Computed values

metal–ferroelectric–metal stack (P4mm PbTiO3 (001) film, IrAl (001) electrodes with Ir termination, short-circuited), 16 cation planes thick, ending in TiO2 below and PbO above, CsCl-type IrAl strained to fit the film, abrupt single-domain model, polarized away from the top interface by r2SCAN+rVV10 (remark: not checked against measurements) → average out-of-plane polar cation–anion displacement in the bulk 0.41 angstrom
dissociation of adsorbed SiClF2 into adsorbed SiF2 and adsorbed Cl on the Si-terminated (021) surface of C49-TiSi2 (indexed with a < c < b) by RPBE//rev-vdW-DF2 (remark: not checked against measurements) → reaction energy E_rxn, non-interacting separate adsorbates -0.30 eV
elementary step CH3CH2I* → CH2CH2I* + H* on CH3-covered Ru(0001) with 5.9 preadsorbed CH3 per nm², in-plane cell area 1.02 nm² by harmonic transition-state theory on RPBE//rev-vdW-DF2 (remark: any barrier to entering the layer is left out; the saddle is mainly another motion than the bond's breaking; further bonds break past the saddle) → log₁₀ of the reaction probability per gas-surface collision at 300 °C, without blocking by the layer -11.5
vacancy on an outer site of N in free-standing monolayer WSi2N4 by r2SCAN+rVV10 + SOC (remark: such values missed their lab check) → (0/+) defect level above the top of the valence band 0.02 eV, donor ionization energy (0/+) 2.20 eV, (+1/0) charge transition level relative to the vacuum level -5.19 eV, acceptor ionization energy (-/0) 1.11 eV, (-/0) defect level below the bottom of the conduction band 1.12 eV, (0/-1) charge transition level relative to the vacuum level -4.11 eV
amorphous InGaZnO_x (In/Ga/Zn molar ratio 1/1/4), O vacancy (charge +1; the missing O was bonded to 1 Ga and 3 Zn; nearest metals Ga at 1.7 Å, Zn at 1.7 Å, Zn at 2.2 Å, Zn at 2.6 Å and Zn at 2.9 Å) by r2SCAN (remark: not checked against measurements; a learned potential made the glass; this form is never the stable one in HSE06) → standard deviation of the full EPR spectrum due to In, Ga and H hyperfine splittings 93.2 mT, standard deviation of the full EPR spectrum due to In, Ga and H hyperfine splittings excluding the largest-contributing nucleus 5.1 mT, spin PR (fraction of the ~160-atom supercell) 0.042
amorphous InGaZnO_x (In/Ga/Zn molar ratio 4/1/1), In atom (bonded to 5 O; 3.20 Å from the defect) at interstitial H (charge -1; as H on metal; nearest metals Zn at 1.6 Å, In at 1.8 Å, In at 3.0 Å, Ga at 3.2 Å and In at 3.2 Å) by LAK on r2SCAN geometries (remark: such values missed their lab check, which had only other elements; a learned potential made the glass; usually not the lowest form at this charge; the sign means little, as η is near 1) → C_Q (e²qQ/h) of ¹¹⁵In 253 MHz
loss of one H atom from adsorbed CH2 to the Mo(321) surface, leaving CH* and H* by harmonic transition-state theory on optB88-vdW//rev-vdW-DF2 (remark: the same calculation in rev-vdW-DF2 missed its lab check on barriers) → log₁₀ of the forward rate constant k_f (s⁻¹) at 200 °C 9.4, log₁₀ of the forward rate constant k_f (s⁻¹) at 300 °C 10.0, log₁₀ of the forward rate constant k_f (s⁻¹) at 400 °C 10.4, log10 of the reverse rate constant in s⁻¹ at 300 °C, per site at unit coverages 3.6
Si-I, In–Na complex (In_Si–Na_i), charge 0, atom: In with 4 Si at 2.45 to 2.61 Å and 1 Na at 2.59 Å, part of the defect by PBEsol ΔSCF on r2SCAN geometries (remark: such values missed their lab check, which had only other elements; one k-point can split like atoms by about 0.3 eV) → In 3d XPS chemical shift vs. In on the Si site (q = -1) 0.53 eV
Ti5Si3 (P63/mcm), O trapped at a vacancy of Si, O next to 3 Ti, including the vacancy's formation, O taken from O2 gas, removed Si referred to the pure element by PBEsol on rescaled r2SCAN geometries (remark: not checked against measurements; a site further from the vacancy may bind it more) → solution energy without ZPE correction -0.71 eV, impurity solution energy after r2SCAN zero-point correction -0.70 eV
polar orthorhombic (space group No. 29) HfO2 with Y on 6.25% of cation sites, compensating V_O on 1.56% and uncompensated V_O on 1.56% of O sites, stress-free, one Hf30Y2O62 SQS, monodomain, 1 = long axis, 3 = polarization direction with fluorite as the nonpolar reference by HSE06 (remark: not checked against measurements) → e33 -1.24 C/m2, e31 -1.46 C/m2, e32 -1.23 C/m2, e15 -0.23 C/m2, e24 0.55 C/m2
bare MgO(100), etch step *Mg + *OH + HBr(g) → *Mg-Br + H2O(g) (HBr turning OH into H2O; once the site has reacted with 1 HBr), 1.41 nm² cell by rev-vdW-DF2//r2SCAN+rVV10 (remark: not checked against measurements; a barrierless path may exist) → activation barrier relative to the adsorbed reactants 0.99 eV, transition-state energy minus the sum of the isolated reactant energies 0.35 eV, E(TS) − E(adsorbed products) 0.02 eV, overall energy barrier (largest increase from any state to a subsequent one, including desorption) 1.20 eV
the second transition state in the aqueous cleavage of the Si-O bond of Si(OSiH3)2Cl-OSiH3 (a cluster model of SiO2) by F⁻, 3 further explicit waters, etchant at 1 mol/L, associative path; at this point: Si-O breaks by ωB97M-V/SMD//B3LYP-D4 → Si–O(leaving group) Wiberg bond index 0.10, net atomic charge of the silicon centre from intrinsic atomic orbitals 1.81 e, IAO atomic charge on the departing O atom -1.04 e
amorphous InGaZnO_x (In/Ga/Zn molar ratio 2/3/1), O atom (of a hydroxyl; neighbours Ga at 1.90 Å (which has 4 O), In at 2.12 Å (6 O); H at 1.004 Å; 1.0 Å from the defect) at interstitial H (charge -1; as a hydroxyl; nearest metals Ga at 2.5 Å, In at 2.5 Å, Ga at 2.6 Å, Ga at 3.0 Å and Ga at 3.0 Å) by r2SCAN (remark: not checked against measurements; a learned potential made the glass; it may ionize in a larger cell; metals trap two of the electrons, and in HSE06 such forms are almost never as stable as charge +1; without the cell's charged background, about 0.2 eV higher per unit of positive charge; with the core hole its sign may differ) → initial-state chemical shift of the O 1s binding energy from its mean in the defect-free film 0.64 eV, O 1s BE shift (initial state only, same atom, defective minus pristine) 0.58 eV
nickel silicide NiSi (Pnma, #62), isolated 0.17 nm thick (010) slab, 1-atomic-layer slab, [001] transport direction, 300 K by PBEsol on rescaled r2SCAN geometries (remark: not checked against measurements; as cut, the layer is separate chains rather than a bonded sheet; partly reconstructed from the ideal cut) → ballistic electrical conductance per unit transverse length 2.17 G₀/nm, ballistic electrical conductance divided by cross-section area 1.01 ×10¹⁵ S/m², ballistic conductance per area normalized to the bulk value 1.98, conductivity relative to bulk at the same constant relaxation time 1.30
alpha-quartz SiO2, F–F complex (F_i–F_i), charge -1, spin 1/2, about C1 symmetry, nucleus: Si with 2 F at 1.66 to 1.70 Å and 4 O at 1.68 to 1.85 Å, 1.85 Å from the atom with the most spin by HSE06 (remark: this charge is never the stable one; HSE06, which gave the structure, may spread the hole too far; the isotropic part lacks core polarization) → ²⁹Si A-tensor principal component of least magnitude 17.9 MHz, intermediate-magnitude principal value of the ²⁹Si hyperfine tensor 18.0 MHz, largest-magnitude principal value of the ²⁹Si hyperfine tensor 18.7 MHz
amorphous InGaZnO4 quenched at 270 K/ps, In atom (neighbours O at 2.14, 2.16, 2.25 and 2.27 Å; nearest metal Ga at 3.06 Å; 2.02 Å from the defect) with the most spin in its sphere at an O vacancy holding one H (charge 0; as H on metal; the missing O was bonded to 2 In and 1 Ga; nearest metals In at 2.0 Å, Zn at 2.2 Å, Zn at 2.6 Å, Zn at 2.7 Å and Ga at 2.9 Å) by r2SCAN (remark: not checked against measurements; a learned potential made the glass; it may ionize in a larger cell; this method's Ga and In couplings were 30 to 70% too small in two measured radicals; the isotropic part lacks core polarization) → isotropic part of the ¹¹⁵In hyperfine tensor 5975 MHz, ¹¹⁵In HFCC (smallest-magnitude principal component) 5907 MHz, principal hyperfine parameter A_ii of ¹¹⁵In (second largest in magnitude) 5910 MHz, principal ¹¹⁵In hyperfine coupling constant of greatest magnitude 6109 MHz
amorphous WO3 with 4.1 OH per nm² (a model of tungsten's native oxide), reaction [C4H12NSi]H* + MoO2Cl2 → [C4H12NSi]MoO2Cl* + HCl at a full inhibitor layer of bis(dimethylamino)dimethylsilane (bound by SiMe2(NMe2)2 + 2 H* → SiC4H13N* + C2H7N; 2.0 per nm²), 1.46 nm² cell, gas at 10 Pa by transition-state theory on HSE06-D3(BJ)//r2SCAN+rVV10 (remark: not checked against measurements; a product has no bond to the surface, and might desorb; one patch of a glass that a learned potential made; other bonds change too; the reference layer relaxed to a lower form; with estimated vibrations) → E_a,des of the gaseous product at 400 °C (Arrhenius) 0.34 eV, decadic logarithm of the rate constant for release of the gaseous product from the surface in s⁻¹ at 400 °C 12.9
polar orthorhombic (Pca21) ZrO2 with Sb on 6.25% of the cation sites and compensating vacancies on 1.56% of the O sites, stress-free, Zr30Sb2O63 SQS supercell, one configuration by r2SCAN+rVV10 → direction-averaged clamped-strain static permittivity 25.9, clamped static relative permittivity along a (long axis) 22.9, static dielectric tensor component ε_22 at constant strain 27.3, κ along the polar axis c (static, fixed strain) 27.4
one Na atom on suspended single-layer 1H-MoTe2 with one O substituting for Te on the upper side by r2SCAN+rVV10 (remark: this method missed its lab check; a lower path may be missing) → E_TS (through-sheet penetration, free atom = 0) 2.33 eV, E_f of the penetration transition state (μ_Na = bulk Na) 3.46 eV, E_TS for penetration vs. adatom on the pristine sheet 3.44 eV
one Kr atom on free-standing monolayer h-BN with a triangular nine-atom hole (six B and three N) whose 9 rim atoms each carry one H by transition-state theory on rev-vdW-DF2 on r2SCAN+rVV10 geometries (remark: not checked against measurements; rough, by a factor of ten or more; no tunnelling) → decadic logarithm of the sheet penetration rate (s⁻¹ per opening, from free gas at 1 bar, 25 °C) 3.2, decadic logarithm of the sheet penetration rate (s⁻¹ per opening, from free gas at 1 bar, 400 °C) 5.0
unmodified copper (111), ordered monolayer of the phosphonic acid C12H11O3P (R-PO(OH)2 → RPO3H* + ½ H2, R = biphenyl-4-yl), 2-molecule cell, 4.55 molecules/nm² by rev-vdW-DF2 (remark: this kind of calculation missed its lab check; such tilts were far too large) → avg. tail tilt vs. surface normal 2.5 degrees
gas-phase dissociative ionization e⁻ + GePhCl3 → GeCl3⁺ + Ph + 2 e⁻ by ωB97M-V//ωB97X-D3(BJ) (remark: not checked against measurements) → thermochemical reaction threshold ΔE(0 K) 12.22 eV
hydroxylated h-La2O3(0001) with 10.0 OH nm⁻², reaction aniline → NHPh* + H* (by N-H scission), supercell area 1.20 nm², p_gas = 10 Pa by transition-state theory on HSE06-D3(BJ)//r2SCAN+rVV10 (remark: r2SCAN+rVV10 missed its lab check on sticking probabilities; includes a rearrangement of the surface; the product can fall back, so it assumes a further step that takes 1 s; the product is barely a minimum; the slab has a lower form; the surface has many forms, and lower ones may exist; with estimated vibrations) → log10 of the net turnover frequency in s⁻¹ at 150 °C, neglecting competing reactions -3.5, log10 of the net turnover frequency in s⁻¹ at 250 °C, neglecting competing reactions -4.7, log10 of the net turnover frequency in s⁻¹ at 350 °C, neglecting competing reactions -6.2, log10 of the net turnover frequency in s⁻¹ at 450 °C, neglecting competing reactions -7.3
adsorbed CO2 on 4H-SiC(0001):H with every surface Si site bearing one H, adsorbed without dissociation, 1.02/nm² by ωB97M-V//r2SCAN+rVV10 (remark: not checked against measurements) → adsorption energy, negative when adsorption is favourable -0.15 eV